O vacancy with added N near the amorphous SiO2/amorphous InGaZnO4 interface, 1.2 Å into the a-InGaZnO4 from interface 2 by HSE06 (remark: one site in one model; the defect moves or rebonds away from this site) → integrated spin density in charge state +4 1 μ_B, d_min of the N atom (bond to O, q = +4) 1.253 Å, intrinsic atomic orbital (IAO) partial charge of N in charge state +4 0.11 e, largest Hirshfeld atomic magnetic moment, on N, in charge state +4 0.48 μ_B
Ge(100)(2×1) with two H atoms per dimer (one on each Ge), etch step (*Ge)2(*GeH)GeF + F2(g) → (*Ge)(*GeH)GeF2 + *GeF (F2 breaking the Ge-Ge back bond), cell area 1.28 nm² by RPBE//r²SCAN+rVV10 (remark: not checked against measurements) → ΔE_rxn from isolated reactants to product -5.10 eV
β-gallium oxide, Mg_Ga–Ge_Ga pair, charge 0, on the Ga site with 4 O at 1.84 to 1.87 Å and the Ga site with 6 O at 1.94 to 2.07 Å, atom: O with 1 Ge at 1.74 Å, 1 Ga at 1.98 Å and 1 Mg at 2.08 Å, 1.7 Å from the defect by r2SCAN → ground-state Bader charge of O -1.32 e, change in O Bader charge relative to the perfect crystal -0.02 e
As vacancy with added NH near the interface of Al2O3 on As-terminated In0.5Ga0.5As(001), 1.1 Å beneath the top (001) surface of In0.5Ga0.5As, As-terminated, in contact with Al2O3, interface 1 by TASK (remark: one site in one model; a metastable level in HSE06; includes a wider rearrangement of the stack; the same calculation in HSE06 missed its lab check) → trap energy E_T − E_V for the 0/-1 transition, with respect to the In0.5Ga0.5As valence band 0.48 eV
diffusion of the pair of substitutional Si and a vacancy on Al sites in bulk CsCl-type IrAl by RPBE (remark: not checked against measurements) → energy barrier for migration 2.32 eV
fluorinated monoclinic HfO2(-111) surface at a F coverage of 18.3 nm⁻², reaction Hf(THF)* + 4 F* → Hf vacancy + HfF4(THF)(g) at a top Hf atom (originally bonded to 6 F; already out on the surface, 6.3 Å from its lattice site), on a reconstructed surface, cell area 1.31 nm² by rev-vdW-DF2//r²SCAN+rVV10 (remark: not checked against measurements; a state may be metastable; the surface has many rebuilt forms, and lower ones may exist; the surface is metastable, as it has a lower form) → desorption energy of the volatile etch product 2.47 eV
non-crystalline In-Ga oxide of metal composition In:Ga = 1:5, O atom (bonded to 1 In and 2 Ga at 1.81 to 2.15 Å), defect-free, melt-quenched sample 6 by HSE06 on r²SCAN geometries (remark: such values missed their lab check; a learned potential made the glass) → ¹⁷O C_Q 4.52 MHz
PtAl2 [Fm-3m], Pd migration by the vacancy mechanism, on Al's site, paired with a vacancy of Al by optB86b-vdW on r²SCAN geometries (remark: the same calculation in r2SCAN missed its lab check) → Q at fixed vacancy concentration 0.85 eV
amorphous phase of In-Ga-Zn-O with 2:3:1 cation stoichiometry, O atom (bonded to 1 In, 2 Ga and 1 Zn at 1.95 to 2.21 Å), defect-free, melt-quenched sample 8 by r2SCAN (remark: such values missed their lab check; a learned potential made the glass) → ¹⁷O C_Q -2.90 MHz, η_Q 0.38
AlAs (F-43m) with Si on 3.12% of the As sites (6.8×10²⁰ cm⁻³), periodic array of neutral dopants, at the undoped r2SCAN lattice, no spin-orbit coupling by r2SCAN (remark: not checked against measurements) → change in energy with doping of the lowest level arising from valence band edge splitting -0.405 eV, weight of the lowest split VBM level in the spectral function 14 %, ΔE on doping of the 2nd-lowest split VBM level 0.160 eV, SW of the 2nd-lowest VBM sublevel 85 %
intermediate of the gas-phase protolysis Ru(dmpd)2 + HI → Ru(dmpd)I + Hdmpd, singlet, whose only reacting bonds are the old Ru-C and the new H-C; Hdmpd: 2,4-dimethyl-1,3-pentadiene, dmpd: 2,4-dimethylpentadienyl by PBE0-D3(BJ)//ωB97X-D3(BJ) (remark: not checked against measurements) → ΔH(298 K) relative to separated reactants -9.4 kJ mol⁻¹
Al(CH3)3 adsorbed on Al-terminated Al3Ta(110) precovered with 8.6 CH3O per nm², 1.4 nm² cell by optB88-vdW//rev-vdW-DF2 (remark: the same calculation in rev-vdW-DF2 missed its lab check on clean surfaces; an adsorbed state may be short-lived; the layer has a lower arrangement that the search missed; it binds differently on the clean surface) → shift in adsorption energy vs. the clean surface (positive if weaker) 0.51 eV
4H-silicon carbide [P63mc], C_i–C_Si pair, 4H polytype, charge -1, spin 1/2, on the quasi-cubic site of Si, about Cs symmetry, nucleus: C with 1 C at 1.58 Å and 3 Si at 1.84 to 1.94 Å, 2.4 Å from the atom with the most spin, mean of 2 alike by r²SCAN on HSE06 geometries → net spin within the atom's Voronoi cell 0.042 electrons
amorphous In-Ga-Zn oxide (In:Ga:Zn = 10:1:1), In atom (with a share of the trapped electrons; neighbours O at 2.07, 2.15 and 2.34 Å; H at 2.00 Å; nearest metal In at 2.92 Å; 1.66 Å from the defect) at an O vacancy with one H 2.1 Å away (charge -1; as H on metal; the missing O was bonded to 3 In and 1 Zn; the metals nearest to the vacant site are In at 1.6 Å, In at 1.8 Å, Zn at 2.4 Å, In at 2.8 Å and In at 3.5 Å) by HSE06 on r²SCAN geometries (remark: such values missed their lab check, which had only other elements; a learned potential made the glass; it may ionize in a larger cell; metals trap two of the electrons, and in HSE06 such forms are almost never as stable as charge +1) → ¹¹⁵In quadrupolar coupling constant C_Q -196 MHz, η_Q 0.56
unpassivated (0001) face of hexagonal La2O3, ordered monolayer of the alcohol C8H18O (R-OH → RO* + H*, R = octyl, H* on a surface anion), coverage 4.99 molecules nm⁻², 2 per surface cell by rev-vdW-DF2 (remark: not checked against measurements; includes a rearrangement of the surface) → energy of reaction per attached molecule starting from the unfunctionalised substrate and the gas (negative if downhill) -1.64 eV, area-normalized reaction energy with respect to the uncoated substrate and the vapor (negative values favorable) -8.2 eV/nm²
reaction Al(C2H5)3* → Al(C2H5)2* + C2H5* on Al-terminated θ-CuAl2(001) precovered with 2.2 hfac per nm², 1.83 nm² cell, hfac: hexafluoroacetylacetonate by harmonic transition-state theory on RPBE//rev-vdW-DF2 (remark: the barrier may be too high, as the path starts above the reactants' lowest state; the surface itself rearranges; counts from the reactant's rearranged layer; the top may be too high, as its layer is in a higher form than the reactant's; the search may have missed a lower arrangement of the layer; any barrier to entering the layer is left out; only an estimate, as no saddle converged; may be too fast, as any rise to the separated fragments isn't counted) → log10 of the unblocked reaction probability per gas-surface encounter at 300 °C (no blocking by the layer) -15.5
transition state for diffusion of C into the Al-terminated γ-TiAl(110) surface, indices of the four-atom cell, 1.5 C atoms/nm², between its most stable site up to 2.15 Å deep and that 2.15 to 5 Å deep by rev-vdW-DF2 (remark: a whole plane shifted sideways, so it may depend on the slab's size) → C local-mode frequency, lower of two normal to the migration path, host frozen 376 cm⁻¹, wavenumber ν̃ of the higher of two localised C modes across the path in a static lattice 806 cm⁻¹
alpha-Al2O3 [R-3c], N on O's site next to interstitial Cu, charge +1, spin 1/2, about C1 symmetry, nucleus: Cu with 1 N at 1.90 Å, 5 O at 1.96 to 2.05 Å and 2 Al at 2.22 to 2.25 Å, part of the defect and with the most spin by DD-PBE0 on HSE06 geometries (remark: transition-metal guests' couplings missed their lab check; the orbital term is left out, and may be large) → axial hyperfine parameter b of copper-63 (A∥ = a_iso + 2b) 278 MHz
VSi2 (vanadium disilicide) [P6222], carbon hopping between interstitial positions, along the fastest axis, parallel to the (001) plane, CH4 and H2 partial pressures of 1 bar each, dilute-solution approximation, compound formation neglected by RPBE + harmonic transition-state theory on rescaled r²SCAN geometries and vibrations (remark: not checked against measurements; reaching this path from the most stable site may cost more) → base-10 logarithm of the permeability in atoms per meter per second at 100 °C -36.2, base-10 logarithm of the permeability in atoms per meter per second at 400 °C -7.9, base-10 logarithm of the permeability in atoms per meter per second at 800 °C 5.5
ZnO, technetium replacing zinc, charge +3, spin 1, about C3v symmetry, nucleus: O with 1 Tc at 1.98 Å and 3 Zn at 2.09 Å, 1.98 Å from the atom with the most spin by PBEsol on HSE06 geometries → isotropic ¹⁷O HFCC -1.46 MHz, anisotropic ¹⁷O hyperfine coupling constant b (A∥ = a + 2b) 4.80 MHz, quadrupolar coupling constant χ of oxygen-17 -2.00 MHz, net spin within the atom's Voronoi cell 0.123 electrons
clean (111) surface of bixbyite Y2O3, reaction Y* + SiBr4(g) → [1 Si in Y's place, with 1 Br adsorbed]* + YBr3(g) at a top Y atom (originally bonded to 5 O), 1.94 nm² supercell by HSE06-D3(BJ)//r²SCAN+rVV10 (remark: not checked against measurements) → energy of reaction for the conversion -2.28 eV
interstitial H in amorphous In2O3 (in cells of 150 atoms), number of atoms: 150, sample index: 4, Fermi level: CBM, reference: ½H2 by DD-PBE0 (remark: a learned potential made the glass; the activation energy is too high, to judge by measurements on In-Ga-Zn oxides) → formation energy of the most stable site plus percolation barrier for migration, charge +1 -0.14 eV
AlH2(iPr-amd) adsorbed on Al-terminated NiAl(100), iPr-amd: N,N'-diisopropylacetamidinate by rev-vdW-DF2 (remark: this method missed its lab check on binding energies; some starts fell apart, so it may be short-lived) → Gibbs adsorption energy within the harmonic approximation at 200 °C and 10 Pa -1.42 eV, Gibbs adsorption energy within the harmonic approximation at 300 °C and 10 Pa -1.08 eV, Gibbs adsorption energy within the harmonic approximation at 400 °C and 10 Pa -0.74 eV
shorted metal-ferroelectric-metal structure of Pca2_1 HfO2(111) with Ru(0001) as top and bottom electrodes, 6 cation planes thick, hcp Ru strained to fit the film, abrupt single-domain model, polarization counted from cubic fluorite, with 1/2 O removed and 1/2 F added for each outermost cation at its top interface, polarized away from the top interface by r²SCAN+rVV10 (remark: the same calculation in HSE06 missed its lab check) → electron barrier Φ_e at the interface with negative bound polarization charge 1.87 eV, electron Schottky barrier height with polarization pointing toward the interface 2.35 eV, p-type Schottky barrier with polarisation pointing away from the interface 3.09 eV, hole injection barrier at the electrode to which the polarization points 2.61 eV